Formula; Symmetry; Case; Method; Remark; Result
PbGe9Si2; P3m1, trigonal; -; DFT (PBEsol); -; "density of states within about 0.4 eV of the Fermi energy 0.153 states/eV per atom; isotropic shear modulus μ (Hill approximation) 36.39 GPa; polycrystalline Young's modulus (Hill) 92.06 GPa; elastic stiffness constant C11 116.9 GPa; elastic stiffness constant C12 43.76 GPa; elastic stiffness constant C13 32.80 GPa"
TaC; P-62m, hexagonal; -; WC; -; density of states within about 0.4 eV of the Fermi energy 0.575 states/eV per atom
Cd3FeSe4; P-42m, tetragonal; -; HSE06 hybrid DFT; doubtful: this method may have relaxed the cell to another structure than the given one; calculated band gap E_g 1.67 eV
Ga4AlN5; I-4m2; at 8 GPa; DFT (PBEsol); -; "lowest zone-center optical phonon frequency (negative if imaginary) 130.6 cm^-1; average lattice thermal conductivity at 300 K 130.9 W m⁻¹ K⁻¹; κ_L perpendicular to c at 300 K 150.0 W m⁻¹ K⁻¹; direction-averaged lattice contribution to the thermal conductivity at 300 K with every element isotopically pure 148.0 W m⁻¹ K⁻¹"